{"formula": "Ru(0001) (clean surface)", "case": "C atom (in C14H16Ru; bonded to H, 2 C and Ru, and to Ru of the surface) of reacted Ru(EtCp)2 (split into C14H16Ru (on Ru) and 2 × H (on Ru)), coverage 0.99 per nm²", "xc": "r²SCAN on r²SCAN+rVV10 geometries", "remark": "other products may be lower", "C Bader charge (ground state) [e]": -0.28, "atoms-in-molecules (AIM) charge on C with the core vacancy present and its charge counted [e]": -1.23, "gain in QTAIM electron population of the adsorbate due to the core hole (exaggerates the charge transfer)": 0.69}
{"formula": "the gas-phase oxidative addition Ir(acac)(CO) + CH4 → IrH(acac)(CH3)(CO)", "case": "acac: acetylacetonate", "xc": "r²SCAN-D4//ωB97X-D3(BJ)", "remark": "the same calculation in ωB97M-V missed its lab check on transition metals' reaction enthalpies", "molar reaction enthalpy Δ_rH at T = 298 K [kJ mol⁻¹]": -124.9}
{"formula": "Rh(C2H4)Cp adsorbed on Rh(111)", "xc": "r²SCAN+rVV10//rev-vdW-DF2", "remark": "the same calculation in rev-vdW-DF2 missed its lab check; the slab's lower magnetic state isn't used", "formation energy, ΔE_form, using solid Rh, CH4 gas and H2 gas as references [eV]": 6.75}
{"formula": "wurtzite AlN with Mg on 8.33% of the cation sites and Zr on 8.33% of the cation sites", "case": "(0001) film at -3% biaxial strain, one quasi-random Al40Mg4Zr4N48 cell, single domain", "xc": "r2SCAN meta-GGA", "remark": "not checked against measurements", "piezoelectric coefficient e33 [C/m2]": 1.25, "piezoelectric coefficient e31 [C/m2]": -0.81, "piezoelectric coefficient e15 [C/m2]": -0.56, "effective piezoelectric stress coefficient e31,f of a clamped film [C/m2]": -1.20}
{"formula": "alpha-quartz SiO2", "sg": "P3221", "case": "Os on Si's site, in its lowest form at each charge", "xc": "HSE06 hybrid DFT", "remark": "the supercell may bias an open shell's anisotropy; not checked against measurements", "change in charged-state formation energy at E_F = VBM, q = -1, hydrostatic ΔV/V = -1.5% [meV]": 46, "change in charged-state formation energy at E_F = VBM, q = -1, hydrostatic ΔV/V = +1.5% [meV]": -41, "strain-induced shift in formation energy under -2% in-plane biaxial strain on (001), q = -1, E_F = E_VBM [meV]": 2, "strain-induced shift in formation energy under +2% in-plane biaxial strain on (001), q = -1, E_F = E_VBM [meV]": 38, "formation enthalpy change of the defect in charge state -1 with uniaxial loading along [100] to -1% strain, preferred orientation, Fermi energy at the valence-band edge [meV]": -37, "formation enthalpy change of the defect in charge state -1 with uniaxial loading along [100] to +1% strain, preferred orientation, Fermi energy at the valence-band edge [meV]": -83}
{"formula": "gaseous PFBr⁻", "case": "singlet, anion of: bromofluorophosphorus", "xc": "B2GP-PLYP-D3(BJ)//ωB97X-D3(BJ)", "triplet energy relative to the singlet (without ZPE) [eV]": 0.20}
{"formula": "amorphous ZrF4", "case": "reaction Zr(hfac)* + 3 F* → Zr vacancy + ZrF3(hfac)(g) at a top Zr atom (originally bonded to 6 F), 1.39 nm² cell", "xc": "HSE06-D3(BJ)//r²SCAN+rVV10", "remark": "not checked against measurements; one site of one small amorphous model", "ΔE_des of the etch product [eV]": 2.92}
{"formula": "AlN", "sg": "P63mc", "case": "ordered alloy with Ca on 1 of 8 Al sites, wurtzite structure, neutral Al7CaN8 cell of symmetry Cm, in shear on (10-10) along [-12-10], other stresses relaxed", "xc": "GGA-PBEsol", "remark": "the structure may change to another form before the highest stress; the cell distorts with no load, and only one orientation of that was followed", "shear component of the Cauchy stress at an imposed shear strain of 21.9% [GPa]": 9.99, "shear component of the Cauchy stress at an imposed shear strain of 22.8% [GPa]": 9.36, "shear component of the Cauchy stress at an imposed shear strain of 24.5% [GPa]": 2.22}
{"formula": "a Si dangling bond (backed by two Si and one O) near the interface of SiO2 on Si0.75Ge0.25(001) strained to Si", "case": "0.7 Å into the Si0.75Ge0.25 from interface 2, total charge 0, reaction: Si-H + HF → Si-F + H2", "xc": "RPBE", "remark": "one path at one site in one model; an end point may not be fully relaxed; the products have a lower arrangement; not checked against measurements", "FS energy vs. lone neutral passivated center and HF(g) [eV]": 0.48}
{"formula": "Ta-site P in amorphous Ta4N5", "case": "mean over sites", "xc": "r2SCAN meta-GGA", "remark": "a learned potential made the glass", "Bader charge of P [e]": 1.10, "QTAIM atomic volume of P [Å3]": 12.9, "μ(P) [μB]": 0.0, "nearest-neighbor distance of P [Å]": 1.70}
{"formula": "Mo(111) with an adlayer of Br atoms", "case": "1.2 nm² cell", "xc": "rev-vdW-DF2", "average formation energy per adsorbate at a coverage of 0.8 nm⁻², relative to gas-phase Br2 [eV]": -2.83, "average formation energy per adsorbate at a coverage of 5.0 nm⁻², relative to gas-phase Br2 [eV]": -2.94, "average formation energy per adsorbate at a coverage of 5.8 nm⁻², relative to gas-phase Br2 [eV]": -2.94, "average formation energy per adsorbate at a coverage of 6.7 nm⁻², relative to gas-phase Br2 [eV]": -2.84, "average formation energy per adsorbate at a coverage of 7.5 nm⁻², relative to gas-phase Br2 [eV]": -2.71, "average formation energy per adsorbate at a coverage of 9.2 nm⁻², relative to gas-phase Br2 [eV]": -2.32}
{"formula": "NbAs", "sg": "I41md", "case": "unsupported (001) film with a thickness of 1.77 nm, made, 12 atomic layers, unlike faces with the top one Nb-terminated, with 8.3 F atoms/nm² adsorbed in an ordered layer on the top face", "xc": "r2SCAN meta-GGA", "DOS(E_F) normalised by the number of atoms in the conductor [states/(eV atom)]": 0.325}
{"formula": "amorphous Si3N4 film surface with NH2 and NH site densities of 4.3 and 4.3 nm⁻², respectively", "case": "reaction N-H* + Ru(tmm)(CO)3 → N-Ru(CO)3(tmm·H)* (Ru(tmm)(CO)3 = tricarbonyl(trimethylenemethane)ruthenium) at a full inhibitor layer of trichloro(propyl)silane (bound by Si(nPr)Cl3 + H* → SiC3H7Cl2* + HCl; 2.6 per nm²), less one molecule per cell,, 1.16 nm² cell, gas at 10 Pa", "xc": "transition-state theory on optB88-vdW//r²SCAN+rVV10", "remark": "not checked against measurements; from a constrained structure, not a true saddle; its edge-sharing tetrahedra may be unusually reactive; one patch of a glass that a learned potential made; the slab has a lower form; the true top may be higher; with estimated vibrations", "log10(k/s⁻¹) from the adsorbed state at 250 °C": -1.7}
{"formula": "the gas-phase dissociative electron attachment e⁻ + La(SH)3 → La(SH)2⁻ + SH", "xc": "r²SCAN-D4//ωB97X-D3(BJ)", "remark": "not checked against measurements; a ground state's spin is unsure", "reaction threshold energy from thermochemistry at 0 K [eV]": 3.03}
{"formula": "initially clean Si(100)-p(2×2) with buckled dimers after adsorption of 1.7 Cl atoms per nm²", "case": "1.18 nm² cell", "xc": "r²SCAN+rVV10", "remark": "this method missed its lab check on level shifts", "valence band maximum of the slab relative to vacuum [eV]": -5.60, "slab E_C relative to the vacuum level [eV]": -5.05}
{"formula": "gaseous In(acac)", "case": "name: (acetylacetonato)indium", "xc": "binary-encounter-Bethe (BEB) theory on Hartree-Fock orbitals with an ωB97M-V threshold", "remark": "not checked against measurements", "electron-impact total ionization cross section (TICS) at 10 eV [Å²]": 0.509, "electron-impact total ionization cross section (TICS) at 12 eV [Å²]": 1.33, "electron-impact total ionization cross section (TICS) at 15 eV [Å²]": 2.72, "electron-impact total ionization cross section (TICS) at 20 eV [Å²]": 6.01, "electron-impact total ionization cross section (TICS) at 30 eV [Å²]": 11.2, "electron-impact total ionization cross section (TICS) at 50 eV [Å²]": 16.2}